## K3LiPb4 (No. 63)
DFT (r2SCAN) results
formation energy per atom: -0.37 eV/atom